* V_As near the interface of coherently strained Al$_{0.25}$Ga$_{0.75}$As on GaAs(001), 0.7 Å into the GaAs from interface 1, site bonded to 4 Ga: HSE06 hybrid DFT (remark: one site in one model) total spin moment in charge state -1 0.00 Bohr magnetons, shortest Ga-Ga distance across the vacancy in charge state -1 2.79 angstrom
* Al(dmap)I adsorbed on Al-terminated Ni2Al3(10-11), dmap: 1-dimethylamino-2-propoxide: rev-vdW-DF2 length of the Al–N bond in the adsorbed state 2.08 angstrom, longest intra-adsorbate C-N bond length 1.49 angstrom, length of the Al–I bond in the adsorbed state 2.67 angstrom
* metathesis reaction Sn(CH$_3$)$_2$Cl$_2$ + Al(CH$_3$)$_3$ → Sn(CH$_3$)$_3$Cl + Al(CH$_3$)$_2$Cl in the gas phase: transition-state theory with Eckart tunneling on ωB97M-V//ωB97X-D3(BJ) (remark: not checked against measurements; overstated, as the saddle lies below the reactants) log10(k$_∞$/k$_{coll}$) at 100 °C -7.5, log10(k$_∞$/k$_{coll}$) at 200 °C -7.2, log10(k$_∞$/k$_{coll}$) at 300 °C -6.9, log10(k$_∞$/k$_{coll}$) at 400 °C -6.7
* SiO$_2$ (amorphous, surface OH: 4.1 nm⁻²), band of the bend of OH bonded to Si (the higher in wavenumber of 2 such; one mode per cell) at the reacting site after the step O-H* + Si(nPr)(OMe)3 → O-Si(OMe)3* + C3H8, simulation cell of 1.5 nm²: DFT (PBEsol) (remark: such values missed their lab check in r2SCAN+rVV10; one small patch, and a learned potential made the glass; the product may have lower forms) harmonic frequency ω 1247 1/cm
* monoclinic HfO$_2$ in P2$_1$/c, defect pair of a sulfur dopant on an oxygen site and a calcium dopant on a hafnium site (S$_{\mathrm{O}}$–Ca$_{\mathrm{Hf}}$), ground-state structure at each charge state q: HSE06 hybrid DFT (remark: not checked against measurements) ΔV$_{rel}$ (q = -2, E$_F$ = E$_V$) 11.4 Å^3, relaxation volume in charge state -2 with the Fermi level at the conduction band minimum 11.2 Å^3, strain derivative of the defect formation energy, dE_f/dε, for biaxial tension in the (001) plane, q = -2, E$_F$ at the VBM -493 meV/%, formation energy strain slope, uniaxial tension ∥ [100], q = -2, E$_F$ − E$_{VBM}$ = 0 -126 meV/%
* [TiO(C$_3$H$_3$O$_4$)(H$_2$O)$_3$]⁺ cation in water, octahedral, singlet, ligand bound by 2 carboxyl O, protonated at carboxyl O; ligand, in any protonation state: malonate: ωB97M-V/SMD//B3LYP-D4 with 12 explicit outer waters intrinsic atomic orbital charge summed over the explicit outer waters 0.58 e
* α-Al$_2$O$_3$(0001) (hydroxylated, bridging OH: 15.3 nm⁻²), band of the Hf-O stretch of O bonded to two Al and Hf (mixed with the Al-O stretch of O bonded to two Al and Hf; one mode per cell) at the reacting site before the step O-H* + O-HfCl3* → (O)2HfCl2* + HCl (earlier: HfCl4 binds at O-H and loses Cl as HCl), simulation cell of 1.4 nm²: DFT (PBEsol) (remark: such values missed their lab check in r2SCAN+rVV10) harmonic frequency ω 736 1/cm
* β-Si$_3$N$_4$(0001) bearing 6.0 NH$_2$ groups and 6.0 NH groups per nm², reaction N-H* + SiCl4 → N-SiCl3* + HCl (first ligand exchange), surface supercell of 1.50 nm²: transition-state theory on r²SCAN+rVV10 (remark: this method missed its lab check on barriers; a lower path may exist) common logarithm of the barrier-crossing frequency per free site, in s⁻¹, from the gas at 1 Torr and 100 °C 1.7, common logarithm of the barrier-crossing frequency per free site, in s⁻¹, from the gas at 1 Torr and 200 °C 1.6, common logarithm of the barrier-crossing frequency per free site, in s⁻¹, from the gas at 1 Torr and 300 °C 1.5, common logarithm of the barrier-crossing frequency per free site, in s⁻¹, from the gas at 1 Torr and 400 °C 1.4
* a single Na adatom on bare AlN(10-10): rev-vdW-DF2 (remark: the same calculation in r2SCAN+rVV10 missed its lab check on barriers) surface migration energy by the hopping mechanism, easiest direction 0.044 eV, adatom migration barrier for hopping in the second most favorable direction 0.672 eV
* gaseous GeMeF2, name: difluoro(methyl)germanium: G0W0@ωB97X-D3(BJ)//ωB97X-D3(BJ) (remark: not checked against measurements) E$_B$ of occupied level 1 (numbered from the HOMO, degenerate levels grouped) 9.7 eV, E$_B$ of occupied level 2 (numbered from the HOMO, degenerate levels grouped) 12.8 eV, E$_B$ of occupied level 3 (numbered from the HOMO, degenerate levels grouped) 13.5 eV, E$_B$ of occupied level 4 (numbered from the HOMO, degenerate levels grouped) 14.4 eV, E$_B$ of occupied level 5 (numbered from the HOMO, degenerate levels grouped) 14.7 eV, E$_B$ of occupied level 6 (numbered from the HOMO, degenerate levels grouped) 14.8 eV
* reaction MoH2Cp2* → MoH2(Cp)* + (Cp)* on Mo(110) precovered with 1.7 (Cp) per nm², A = 1.75 nm²: harmonic transition-state theory on RPBE//rev-vdW-DF2 (remark: may be too fast, as any rise to the separated fragments isn't counted) log10 of the reactive uptake coefficient at 300 °C, excluding site blocking by the layer 0.0
* XeF$_2$ on bare tetragonal rutile TiO$_2$(110), coverage 0.87 per nm², reacted: split into Xe (on Ti) and 2 × F (on Ti), 2 Xe-F bonds opened: r²SCAN+rVV10 (remark: not checked against measurements; depends on the slab's thickness; other products may be lower) reactive adsorption energy E$_{ads}$ vs. gas-phase adsorbate (more negative = stronger binding) -1.92 eV
* amorphous TiSi2O6, reaction Si-O + H2O → Si-OH + H-O of one molecule with one Si-O bond, at one 1.64 Å bond picked for a low product, with the attacked Si bonded to 4 O, and the leaving O to 1 Si and 1 Ti at an angle of 140° to the bond: PBE0-D3(BJ) on r²SCAN+rVV10 geometries (remark: not checked against measurements; a learned potential made the glass; other bonds change too; the search is unsure in glasses with a metal) energy of the pre-reaction complex relative to the gas-phase molecule and the bare glass -0.78 eV
* MgZnSe$_2$ in P$\bar{4}$m2, tantalum dopant on a zinc site (Ta$_{\mathrm{Zn}}$), chemically ordered alloy: DD-RSH-CAM nearest-neighbour distance d$_{NN}$ of Ta (neighbour: Se), charge 0 2.51 angstrom, off-center distance of the Ta dopant, charge state 0 0.40 angstrom, nearest-neighbour distance d$_{NN}$ of Ta (neighbour: Se), charge -1 2.57 angstrom, off-center distance of the Ta dopant, charge state -1 0.42 angstrom
* adsorbate-free Cu (100) facet, O atom (in OH; bonded to H, and to 4 Cu of the surface) of the adsorbed product of the step H2O → OH* + H* (H2O dissociates at a bond to H), θ = 0.99 nm⁻²: RPBE ΔSCF on r²SCAN+rVV10 geometries (remark: not checked against measurements; the product may have lower forms) O 1s BE shift from O with 2 bonded H neighbors in H$_2$O vapor (WF of the adsorbate-free surface added) -4.14 eV
* a-InGaZnO$_4$ functionalized with OH at 6.9 groups/nm², surface O atom (bonded to Ga, and to Si of the adsorbate; 0.3 Å below the adsorbate-free surface's top heavy atom; one of 2 alike) beside the adsorbed product of the step O-H* + O-SiH(NMe2)2* → (O)2SiH(NMe2)* + HNMe2 (earlier: SiH(NMe2)3 binds at O-H and loses NMe2 as HNMe2), θ = 0.86 nm⁻²: r²SCAN on r²SCAN+rVV10 geometries (remark: one small patch, and a learned potential made the glass; the surface is metastable, as it has a lower form; the product may have lower forms) Bader charge on O in the ground state -1.48 e, Bader charge of O with the core hole (hole charge included) -0.85 e, initial-state ΔBE(O 1s) range across like atoms (max − min) 0.15 eV